Q: What does r²SCAN+SOC give for VPd3 in Pm-3m?
A: The largest orbital moment on one atom, in size is 0.023 μB.

Task: estimate the r²SCAN+SOC result for VO in P-62m.
Answer: largest orbital moment on one atom, in size 0.033 μB

Task: estimate the r²SCAN+SOC result for Magnéli phase V₉O₁₇ (+1.5% biaxial strain in the (001) plane).
Answer: largest orbital moment on one atom, in size 0.024 μB

Task: estimate the rev-vdW-DF2+SOC result for NiO in Fm-3m.
Answer: largest orbital moment on one atom, in size 0.129 μB

Q: What does PBEsol+SOC give for Sr₃Fe₃Si₂NbO₁₄ in P321, No. 150 (spins parallel)?
A: The largest orbital moment on one atom, in size is 0.016 μB.

Q: What does PBEsol+SOC give for Mg2Sc2Co in I4/mmm (at 8 GPa)?
A: The largest orbital moment on one atom, in size is 0.028 μB.

Q: What does PBEsol+SOC give for PrNi₅ in P6/mmm, No. 191 (+2.4% biaxial strain in the (0001) plane, other dimensions held)?
A: The largest orbital moment on one atom, in size is 1.256 μB.